With r2SCAN with HSE06 band edges, we obtain for the V_B defect in Cu2InBSe4 in I-4 (remark: further charges may be stable) a unpaired electrons (charge -1) of 2, a unpaired electrons (charge -2) of 1 and a unpaired electrons (charge -3) of 0.00.